DFT results

v2-sregTM predicts that cubic RhIrCr₆ (Pm3̄, #200) ((001) biaxial strain, ε = +1%) has an average DOS within approximately ±0.2 eV of the Fermi level of 1.548 states/eV per atom.
SCAN+rVV10 predicts that tetragonal LuMg₄La₃ (P4/mmm, #123) has an average DOS within approximately ±0.2 eV of the Fermi level of 1.036 states/eV per atom.
r2SCAN meta-GGA gives hexagonal ordered Ta₀.₅Nb₀.₅Pd₃ (P6̄m2, #187) (+2% biaxial strain parallel to (112̄0), zero out-of-plane strain) an average DOS within approximately ±0.2 eV of the Fermi level of 0.496 states/eV per atom and a mean biaxial stress (tension positive) of 8.999 GPa.
r2SCAN meta-GGA gives cubic Zn₄FeLu (F4̄3m, #216) an average DOS within approximately ±0.2 eV of the Fermi level of 0.393 states/eV per atom, an electron spin polarization in an energy window around EF of -60.41 % and a maximum spin magnetic moment on a single atom of 2.354 μB.
mBEEF gives tetragonal Ni₂TaZrGe₄ (P4mm, #99) an average DOS within approximately ±0.2 eV of the Fermi level of 0.746 states/eV per atom.
r2SCAN meta-GGA gives BaSrMnSbO6 (F-43m) an average DOS within approximately ±0.2 eV of the Fermi level of 0.148 states/eV per atom, an electron spin polarization in an energy window around EF of 100 % and a maximum spin magnetic moment on a single atom of 3.717 μB.
GAM predicts that orthorhombic Ni₆RhMn (Fmmm, #69) has an average DOS within approximately ±0.2 eV of the Fermi level of 1.148 states/eV per atom, an electron spin polarization in an energy window around EF of -68.09 % and a maximum spin magnetic moment on a single atom of 3.618 μB.
rMS-RPBEl predicts that tetragonal Fe₂CrTiTa₄ (P4/mmm, #123) has an average DOS within approximately ±0.2 eV of the Fermi level of 0.551 states/eV per atom, an electron spin polarization in an energy window around EF of 17.89 % and a maximum spin magnetic moment on a single atom of 0.970 μB.
optB88-vdW predicts that trigonal Al₂Cu₃FeHf₂ (P3m1, #156) has an average DOS within approximately ±0.2 eV of the Fermi level of 0.727 states/eV per atom.
DFT-LDA gives orthorhombic Hf₃BN₂ (Immm, #71) an average DOS within approximately ±0.2 eV of the Fermi level of 0.236 states/eV per atom.
r2SCAN meta-GGA gives cubic PbLa₃B (Pm3̄m, #221) (keeping the Tm₃PbB lattice) an average DOS within approximately ±0.2 eV of the Fermi level of 0.547 states/eV per atom.
HSEsol gives rhombohedral Al₂NiRu₄W (R3̄m, #166) ((101̄0) biaxial strain, ε = +2.4%) an average DOS within approximately ±0.2 eV of the Fermi level of 0.474 states/eV per atom.